DFT results

r2SCAN shifted to the HSE06 gap predicts that CuNpF6 [P-1] has an energy at which direct absorption first reaches 1 per micrometre of 3.71 eV, a calculated excess of the optical onset over the energy gap of 0.04 eV, an energy at which direct absorption first reaches 10 per micrometre of 3.79 eV, an α_direct at λ = 589 nm of 0.00 per μm and an ideal solar cell efficiency η (thickness L = 0.5 μm, direct absorption) of 0.5 %.
r2SCAN shifted to the HSE06 gap predicts that Eu(CH3ON)2(HCO2)3 [C2] has an energy at which direct absorption first reaches 1 per micrometre of 3.17 eV, a calculated excess of the optical onset over the energy gap of 0.01 eV, an energy at which direct absorption first reaches 10 per micrometre of 3.35 eV, an α_direct at λ = 589 nm of 0.00 per μm and an ideal solar cell efficiency η (thickness L = 0.5 μm, direct absorption) of 2.9 %.
r2SCAN shifted to the HSE06 gap gives Cm6WO12 [R-3] an energy at which direct absorption first reaches 1 per micrometre of 3.48 eV, a calculated excess of the optical onset over the energy gap of 0.12 eV, an energy at which direct absorption first reaches 10 per micrometre of 4.08 eV, an α_direct at λ = 589 nm of 0.00 per μm and an ideal solar cell efficiency η (thickness L = 0.5 μm, direct absorption) of 1.3 %.
r2SCAN+U shifted to the HSE06 gap gives Li3V(PO4)2 [P-1] an energy at which direct absorption first reaches 1 per micrometre of 3.76 eV, a calculated excess of the optical onset over the energy gap of 0.32 eV, an energy at which direct absorption first reaches 10 per micrometre of 5.31 eV, an α_direct at λ = 589 nm of 0.00 per μm and an ideal solar cell efficiency η (thickness L = 0.5 μm, direct absorption) of 0.3 %.
r2SCAN+rVV10 shifted to the HSE06 gap gives C6H15BaO13P3 [P-1] an energy at which direct absorption first reaches 1 per micrometre of 5.24 eV, a calculated excess of the optical onset over the energy gap of 0.45 eV, an energy at which direct absorption first reaches 10 per micrometre of 5.33 eV, an α_direct at λ = 589 nm of 0.00 per μm and an ideal solar cell efficiency η (thickness L = 0.5 μm, direct absorption) of 0.0 %.
r2SCAN shifted to the HSE06 gap predicts that calcium sulfate (CaSO4) [P6222] has an energy at which direct absorption first reaches 1 per micrometre of 8.51 eV, a calculated excess of the optical onset over the energy gap of 0.90 eV, an energy at which direct absorption first reaches 10 per micrometre of 8.98 eV, an α_direct at λ = 589 nm of 0.00 per μm and an ideal solar cell efficiency η (thickness L = 0.5 μm, direct absorption) of 0.0 %.
r2SCAN+rVV10 shifted to the HSE06 gap gives K6Cl5F [C2/m] an energy at which direct absorption first reaches 1 per micrometre of 6.58 eV, a calculated excess of the optical onset over the energy gap of 0.02 eV, an energy at which direct absorption first reaches 10 per micrometre of 7.47 eV, an α_direct at λ = 589 nm of 0.00 per μm and an ideal solar cell efficiency η (thickness L = 0.5 μm, direct absorption) of 0.0 %.
r2SCAN shifted to the HSE06 gap + SOC predicts that Rb2UF8 [Imm2] has an energy at which direct absorption first reaches 1 per micrometre of 4.10 eV, a calculated excess of the optical onset over the energy gap of 0.01 eV, an energy at which direct absorption first reaches 10 per micrometre of 4.54 eV, an α_direct at λ = 589 nm of 0.00 per μm and an ideal solar cell efficiency η (thickness L = 0.5 μm, direct absorption) of 0.0 %.
r2SCAN shifted to the HSE06 gap gives TbErCu2O4 [P-3m1] (remark: 4f levels left out) an energy at which direct absorption first reaches 1 per micrometre of 4.04 eV, a calculated excess of the optical onset over the energy gap of 0.10 eV, an energy at which direct absorption first reaches 10 per micrometre of 4.09 eV, an α_direct at λ = 589 nm of 0.00 per μm and an ideal solar cell efficiency η (thickness L = 0.5 μm, direct absorption) of 0.0 %.
r2SCAN+rVV10 shifted to the HSE06 gap predicts that C24H12Br2F8N6O2 [P-1] has an energy at which direct absorption first reaches 1 per micrometre of 2.99 eV, a calculated excess of the optical onset over the energy gap of 0.00 eV, an energy at which direct absorption first reaches 10 per micrometre of 3.67 eV, an α_direct at λ = 589 nm of 0.00 per μm and an ideal solar cell efficiency η (thickness L = 0.5 μm, direct absorption) of 3.2 %.
r2SCAN shifted to the HSE06 gap gives CaCdSnO4 [Imma] an energy at which direct absorption first reaches 1 per micrometre of 4.21 eV, a calculated excess of the optical onset over the energy gap of 1.22 eV, an energy at which direct absorption first reaches 10 per micrometre of 4.78 eV, an α_direct at λ = 589 nm of 0.00 per μm and an ideal solar cell efficiency η (thickness L = 0.5 μm, direct absorption) of 0.4 %.
r2SCAN shifted to the HSE06 gap gives La3AsO6 [Cmc21] an energy at which direct absorption first reaches 1 per micrometre of 4.45 eV, a calculated excess of the optical onset over the energy gap of 0.03 eV, an energy at which direct absorption first reaches 10 per micrometre of 4.55 eV, an α_direct at λ = 589 nm of 0.00 per μm and an ideal solar cell efficiency η (thickness L = 0.5 μm, direct absorption) of 0.0 %.
r2SCAN+rVV10 shifted to the HSE06 gap predicts that CsAs4O6I [P6/mmm] has an energy at which direct absorption first reaches 1 per micrometre of 4.28 eV, a calculated excess of the optical onset over the energy gap of 0.67 eV, an energy at which direct absorption first reaches 10 per micrometre of 4.37 eV, an α_direct at λ = 589 nm of 0.00 per μm and an ideal solar cell efficiency η (thickness L = 0.5 μm, direct absorption) of 0.0 %.
r2SCAN shifted to the HSE06 gap predicts that Ac2CuSnO6 [C2/m] has an energy at which direct absorption first reaches 1 per micrometre of 3.75 eV, a calculated excess of the optical onset over the energy gap of 0.15 eV, an energy at which direct absorption first reaches 10 per micrometre of 4.23 eV, an α_direct at λ = 589 nm of 0.00 per μm and an ideal solar cell efficiency η (thickness L = 0.5 μm, direct absorption) of 0.4 %.
r2SCAN shifted to the HSE06 gap + SOC gives LiPbYF6 [P-31c] an energy at which direct absorption first reaches 1 per micrometre of 6.17 eV, a calculated excess of the optical onset over the energy gap of 0.02 eV, an energy at which direct absorption first reaches 10 per micrometre of 6.25 eV, an α_direct at λ = 589 nm of 0.00 per μm and an ideal solar cell efficiency η (thickness L = 0.5 μm, direct absorption) of 0.0 %.
r2SCAN+U shifted to the HSE06 gap gives BaMn(PO4)F2 [P21/c] an energy at which direct absorption first reaches 1 per micrometre of 3.74 eV, a calculated excess of the optical onset over the energy gap of 0.48 eV, an energy at which direct absorption first reaches 10 per micrometre of 4.27 eV, an α_direct at λ = 589 nm of 0.00 per μm and an ideal solar cell efficiency η (thickness L = 0.5 μm, direct absorption) of 0.7 %.
r2SCAN shifted to the HSE06 gap gives Sr2SiS4 [P21/m] an energy at which direct absorption first reaches 1 per micrometre of 4.49 eV, a calculated excess of the optical onset over the energy gap of 0.53 eV, an energy at which direct absorption first reaches 10 per micrometre of 4.96 eV, an α_direct at λ = 589 nm of 0.00 per μm and an ideal solar cell efficiency η (thickness L = 0.5 μm, direct absorption) of 0.0 %.
r2SCAN+rVV10 shifted to the HSE06 gap gives zinc nitrate (Zn(NO3)2) [R3] an energy at which direct absorption first reaches 1 per micrometre of 4.63 eV, a calculated excess of the optical onset over the energy gap of 1.11 eV, an energy at which direct absorption first reaches 10 per micrometre of 4.67 eV, an α_direct at λ = 589 nm of 0.00 per μm and an ideal solar cell efficiency η (thickness L = 0.5 μm, direct absorption) of 0.0 %.
r2SCAN shifted to the HSE06 gap predicts that Ba2In2O5 [I-42m] has an energy at which direct absorption first reaches 1 per micrometre of 3.33 eV, a calculated excess of the optical onset over the energy gap of 0.31 eV, an energy at which direct absorption first reaches 10 per micrometre of 3.92 eV, an α_direct at λ = 589 nm of 0.00 per μm and an ideal solar cell efficiency η (thickness L = 0.5 μm, direct absorption) of 1.8 %.
r2SCAN+U shifted to the HSE06 gap predicts that NaMnF3 [R3c] has an energy at which direct absorption first reaches 1 per micrometre of 5.96 eV, a calculated excess of the optical onset over the energy gap of 0.87 eV, an energy at which direct absorption first reaches 10 per micrometre of 7.03 eV, an α_direct at λ = 589 nm of 0.00 per μm and an ideal solar cell efficiency η (thickness L = 0.5 μm, direct absorption) of 0.0 %.
r2SCAN shifted to the HSE06 gap predicts that Fr2KGdF6 [P-1] has an energy at which direct absorption first reaches 1 per micrometre of 8.77 eV, a calculated excess of the optical onset over the energy gap of 0.87 eV, an energy at which direct absorption first reaches 10 per micrometre of 9.12 eV, an α_direct at λ = 589 nm of 0.00 per μm and an ideal solar cell efficiency η (thickness L = 0.5 μm, direct absorption) of 0.0 %.
r2SCAN+U shifted to the HSE06 gap predicts that FeIn(BO3)2 [R-3] has an energy at which direct absorption first reaches 1 per micrometre of 3.80 eV, a calculated excess of the optical onset over the energy gap of 0.08 eV, an energy at which direct absorption first reaches 10 per micrometre of 4.10 eV, an α_direct at λ = 589 nm of 0.00 per μm and an ideal solar cell efficiency η (thickness L = 0.5 μm, direct absorption) of 0.3 %.
r2SCAN+rVV10 shifted to the HSE06 gap predicts that C16H14F2N2O2 [P-1] has an energy at which direct absorption first reaches 1 per micrometre of 4.72 eV, a calculated excess of the optical onset over the energy gap of 0.21 eV, an energy at which direct absorption first reaches 10 per micrometre of 4.80 eV, an α_direct at λ = 589 nm of 0.00 per μm and an ideal solar cell efficiency η (thickness L = 0.5 μm, direct absorption) of 0.0 %.
r2SCAN+rVV10 shifted to the HSE06 gap predicts that alpha-beryllium iodide has an energy at which direct absorption first reaches 1 per micrometre of 5.17 eV, a calculated excess of the optical onset over the energy gap of 0.39 eV, an energy at which direct absorption first reaches 10 per micrometre of 5.69 eV, an α_direct at λ = 589 nm of 0.00 per μm and an ideal solar cell efficiency η (thickness L = 0.5 μm, direct absorption) of 0.0 %.